Computed values

GFN1-xTB (tight binding) gives ZrTi$_{3}$O$_{8}$ (C222) (biaxial ε$_{∥}$ = -2.4%, (100) plane) a volume of 11 Å³ per atom.
GGA-PBEsol gives RuCo$_{3}$Si$_{4}$ (R3) (biaxial ε$_{∥}$ = -1%, (0001) plane) an out-of-plane strain normal to (0001) of 0.829 %.
MACE-MPA-0 (machine-learned potential) predicts that ZrNbCN (P4/mmm) has an enthalpy of formation of -1.1 eV per atom.
LDA predicts that ZrSiTe (zirconium silicon telluride) (P4/nmm) (+1% (100) biaxial strain, out-of-plane dimension fixed) has a frequency of the lowest Γ-point optical mode (negative values denote imaginary frequencies) of 84.17 1/cm.
LDA (VWN) predicts that Au4CuAl5 (P-6m2) has a N(E) within ~0.2 eV of E$_{F}$ of 0.403 states/eV per atom.
PET-MAD-S 1.6 (machine-learned potential) gives HfTiO$_{4}$ (hafnium titanate) (P2$_{1}$/c) (uniaxial strain ∥ [100]: -1%) a frequency of the lowest Γ-point optical mode (negative values denote imaginary frequencies) of -146.4 1/cm.
optB86b-vdW gives a two-dimensional (2D) nanosheet of ScSbSe$_{3}$ a directionally averaged hole effective mass (harmonic mean) of 0.416 m₀.
LDA gives monoclinic nickel diphosphide (biaxial ε$_{∥}$ = +0.8%, (100) plane) a frequency of the lowest Γ-point optical mode (negative values denote imaginary frequencies) of 91.90 1/cm.